Sr3Al2Sn4 in C2/m
functional: r2SCAN
46 component of the elastic stiffness tensor in Voigt notation: -0.5 GPa

NaGe2N3 in Cmc2_1
functional: r2SCAN
11 component of the elastic stiffness tensor in Voigt notation: 307 GPa
12 component of the elastic stiffness tensor in Voigt notation: 112 GPa
13 component of the elastic stiffness tensor in Voigt notation: 69.8 GPa
22 component of the elastic stiffness tensor in Voigt notation: 265 GPa
23 component of the elastic stiffness tensor in Voigt notation: 74.2 GPa
33 component of the elastic stiffness tensor in Voigt notation: 292 GPa